Ba₂H₂O₂ClBr [P3m1] was studied in OFR2, where its effective mass of electrons equals 0.41 m0.
PbZn3S2Se2 [Cmm2] was studied in DFT-r2SCAN, where its effective mass of electrons equals 0.30 m0.
AgInSiSe₄ [I-4] was studied in mBEEF, where its effective mass of electrons equals 0.25 m0.
Within optB88-vdW, magnesium calcium selenide (MgCaSe₂) [R3m] is found to have an effective mass of electrons of 0.23 m0.
Within DFT-r2SCAN, Ca2GaIO6 [R3] is found to have an effective mass of electrons of 0.90 m0.
Sn2ZnO2Cl2 [C2/m] was studied in rVV10, where its effective mass of electrons equals 0.44 m0.
calcium zinc sulfide (CaZn₄S₅) [I-4m2] was studied in SCAN, where its effective mass of electrons equals 0.23 m0.
Within DFT-r2SCAN, Ag3VTe4 [P-43m] (remark: doubtful) is found to have an effective mass of electrons of 3.17 m0.
Within WC, Cu₂B₂STe₃ [C2] is found to have an effective mass of electrons of 0.38 m0.
Within DFT-PBEsol, Ga₂Al₂Te₅Se [P1] (remark: doubtful) is found to have an effective mass of electrons of 0.43 m0.
Cd4MgS4Se [R3m] was studied in DFT-PBEsol, where its effective mass of electrons equals 0.12 m0.
Within LMBJ, barium magnesium aluminum oxide (Ba₂MgAl₂O₆) [R-3m] is found to have an effective mass of electrons of 0.50 m0.
MgCd₇SSe₇ [P3m1] was studied in DFT-r2SCAN, where its effective mass of electrons equals 0.12 m0.
Within r²SCAN+D3(BJ), Sr₂K₂AsPO₈ [Amm2] is found to have an effective mass of electrons of 0.51 m0.
RbPbSbBr₅Cl [P1] was studied in revTPSS, where its effective mass of electrons equals 0.76 m0.
Within DFT-PBEsol, Mg4HgZnTe6 [P3m1] is found to have an effective mass of electrons of 0.09 m0.
Within DFT-PBEsol, Li₂Zn₂AsP [Cm] is found to have an effective mass of electrons of 0.18 m0.
Within DFT-r2SCAN, MgCd5Se4Te2 [P31m] is found to have an effective mass of electrons of 0.13 m0.
InAl3As2Sb2 [R3m] was studied in DFT-r2SCAN, where its effective mass of electrons equals 0.09 m0.
Within r²SCAN+D3(BJ)-ATM, silver cadmium indium selenide (AgCd₂InSe₄) [Cm] (remark: doubtful: the gap is so narrow that the bands may be inverted) is found to have an effective mass of electrons of 0.06 m0.
LaAgCdAs2 [P3m1] was studied in DFT (LDA) (remark: doubtful: the gap is so narrow that the bands may be inverted), where its effective mass of electrons equals 0.05 m0.
Within DFT-PBEsol, SnGe₂Si₆C [Cm] (remark: doubtful: the gap is so narrow that the bands may be inverted) is found to have an effective mass of electrons of 0.27 m0.
Ag₂HgSiTeSe₃ [Pmn2₁] was studied in DFT-r2SCAN (remark: doubtful: the gap is so narrow that the bands may be inverted), where its effective mass of electrons equals 0.08 m0.
Within SOGGA, radium lead selenide (RaPbSe₂) [R-3m] is found to have an effective mass of electrons of 0.21 m0.
sodium potassium palladium carbide (NaKPdC₂) [P3m1] was studied in EV93, where its effective mass of electrons equals 0.36 m0.
Within r²SCAN+D3(BJ), Sr2H4SeS3 [Cm] (remark: doubtful) is found to have an effective mass of electrons of 0.62 m0.
AsSBr [P2₁/m] was studied in r²SCAN+D4 (remark: doubtful), where its effective mass of electrons equals 0.39 m0.
Ca2CdZnSe2S2 [C2] was studied in r²SCAN+D3(BJ)-ATM, where its effective mass of electrons equals 0.24 m0.
Within rVV10, Pb₄Br₄I₃Cl [Cm] is found to have an effective mass of electrons of 0.39 m0.
magnesium lead zinc selenide (MgPbZnSe₃) [P3m1] was studied in DFT-PBEsol, where its effective mass of electrons equals 0.57 m0.
Within DFT-r2SCAN, AgGa₃As₂Te₂ [P-4m2] (remark: doubtful: the gap is so narrow that the bands may be inverted) is found to have an effective mass of electrons of 0.04 m0.
SrCaMgAsBi [Cmc21] was studied in DFT (LDA), where its effective mass of electrons equals 0.28 m0.